Simulation summary

* a Si dangling bond (backed by three Si) with added Cl near the interface of HfO2 on Si(001), 0.7 Å into the Si from interface 2, the lower (001) face of Si against HfO2: HISS (remark: one site in one model; the site was built around H, so may be tight; a lower structure may be missing; the passivant also bonds to other atoms; not checked against measurements) ΔE_pass (molecular Cl2 reference, EF at Si midgap, negative if exothermic) -2.63 eV, passivation energy with HCl, releasing 1/2 H2 (negative if exothermic, Fermi level at Si midgap) -1.61 eV